First-principles data

| compound | symmetry | case | functional | remark | result |
|---|---|---|---|---|---|
| interface between fcc Rh(111) and CsCl-type RuSi(110) | - | bottom-up layer order, 15:8 surface-cell ratio, up to 1.1% applied strain, close-packed rows parallel | DFT (r2SCAN) | an idealized interface | interlayer separation at the Rh/RuSi interface, Rh underneath 2.16 Å; minimum Rh-Si interatomic distance, lower Rh to upper RuSi 2.39 Å; minimum Rh-Ru interatomic distance, lower Rh to upper RuSi 2.64 Å |
| Si | - | substitutional selenium dopant adjacent to an interstitial hydrogen atom, charge +1, C3v symmetry, local vibrational mode: the highest of 2, mainly a stretch of Si-H | DFT (r2SCAN) | - | proportion of the vibrational mode's kinetic energy localised on the hydrogen of the defect 0.97; kinetic energy fraction of the mode localized on a Si neighbor at 1.51 Å from the defect H 0.03; angular deviation from ⟨111⟩ of the motion of the hydrogen atom in the defect 0 ° |
| α-quartz SiO2 | P3221 | Cu on Si's site, net spin 3 μB at charge 0 and 2 μB at charge -1 | hybrid DFT (HSE06) | such values missed their lab check | E(q = 0, R_eq of q = -1) − E(q = 0, R_eq of q = 0) 0.89 eV; mean number of phonons emitted (Huang–Rhys factor) on relaxing in charge state 0 from the charge -1 geometry 27; effective vibrational energy ħΩ of the charge 0 state along the 0/-1 configuration coordinate 23 meV; E(q = -1, R_eq of q = 0) − E(q = -1, R_eq of q = -1) 0.97 eV; mean number of phonons emitted (Huang–Rhys factor) on relaxing in charge state -1 from the charge 0 geometry 28; effective vibrational energy ħΩ of the charge -1 state along the 0/-1 configuration coordinate 26 meV |
| bare MgO(100) | - | surface O atom (bonded to 5 Mg, and to C of the adsorbate; 0.1 Å above the adsorbate-free surface's top heavy atom) beside intact adsorbed CO2, coverage 0.71 per nm² | r2SCAN on r2SCAN+rVV10 geometries | - | Bader atomic charge q(O) in the electronic ground state -1.42 e; atoms-in-molecules (AIM) charge on O with the core vacancy present and its charge counted -0.82 e |
| polycrystalline hcp Ru interconnect line with a 0.5 nm nonconducting liner | - | aspect ratio 2, 295 K, diffuse walls, grain length = line width | r2SCAN + a Boltzmann-Landauer line model | not checked against measurements; some of the line model's inputs missed their lab checks; the comparison may favor copper; the functionals differ widely on the bulk resistivity; the grain boundaries' resistance may not be converged | ratio of its resistance to that of a Cu line with a 2 nm liner at 10 nm trench width 0.968; ratio of its resistance to that of a Cu line with a 2 nm liner at 20 nm trench width 1.73; ratio of its resistance to that of a Cu line with a 2 nm liner at 50 nm trench width 2.62 |
| InGaZnO4 | No. 10 | antimony on the gallium site, Ga and Zn ordered in rows, charge +1, spin 1/2, about Cs symmetry, nucleus: In with 6 O at 2.15 to 2.27 Å, 3.78 Å from the atom with the most spin | PBEsol on HSE06 geometries | this charge is never the stable one; the isotropic part lacks core polarization | Fermi contact hyperfine parameter a of ¹¹⁵In 96.6 MHz; ¹¹⁵In anisotropic HF coupling A_aniso (A∥ = A_iso + 2A_aniso) 2.12 MHz |
| 6-atom iridium nucleus on the surface of monolayer WSe2 | - | no chemical reaction with the support | r2SCAN+rVV10 | this method missed its lab check; the program warned about an electronic state | energy of the heaped or upright form less the flat-lying form -1.54 eV |
| near-interface Si dangling bond with two C and one N back-bonds at nitrided SiO2 on 4H-SiC(11-20) | - | 0.6 Å into the 4H-SiC from interface 1, total charge 0, reaction: Si• + HCl → Si-Cl + H | HISS | one path at one site in one model; the start is hardly a minimum; the reactants have a lower arrangement; not checked against measurements | initial-state energy relative to the isolated neutral dangling bond and gas-phase HCl 0.92 eV |